1. monoclinic ZrO2, carbon interstitial (C_{i}), charge -1, spin 1/2, about C1 symmetry, nucleus: O with 4 Zr at 2.13 to 2.34 Å, 2.62 Å from the atom with the most spin: r2SCAN on HSE06 geometries (remark: this charge is never the stable one) nuclear quadrupole coupling constant of ¹⁷O -0.65 MHz, Voronoi spin population of the atom 0.021 electrons